First-principles data

We ran optB88-vdW on a (11$\bar{2}$0)-oriented NiFe surface (space group P$\bar{6}$m2) (7.4 Å film) and found that its largest spin moment on one atom is 2.991 μB.